Computed values

K3LuBr6 [#12], on the lattice of K3LaBr6; HSE06+BSE (remark: doubtful); binding energy Eb of the lowest-energy direct exciton 1.287 eV; excitation energy of the lowest-lying bright excitonic state 4.377 eV; index of refraction at 589 nm (excitons included) 1.857
NbZr3C2N2 [#65], on the lattice of HfZr3C2N2; HSE06; calculated band gap 0.0 eV
KNaSbH [#156]; HISS; elastic stiffness constant C13 2.36 GPa; elastic stiffness constant C33 25.96 GPa; elastic stiffness constant C44 2.51 GPa; Poisson's ratio νH in the Hill approximation 0.302; longitudinal wave speed cL in a polycrystal 2.985 km s⁻¹; aggregate shear-wave velocity VS 1.589 km s⁻¹
Ga2AlP2N [#44]; PBEsol; calculated band gap 0.5 eV